Simulation summary

[DFT-PBEsol] (001) cubic YGaF6 surface [Fm-3m], 16.2 Å thick film: calculated band gap = 5.15 eV
[HISS] (110) monoclinic Pd5Zn6 surface [C2/m], 10.5 Å thick film: calculated band gap = 0.00 eV
[HSE12s] (110) orthorhombic AgHS surface [Ama2], 10.8 Å thick film: calculated band gap = 2.67 eV
[DFT-HSE06] monoclinic Hg3S2Se [Cc]: calculated band gap = 0.18 eV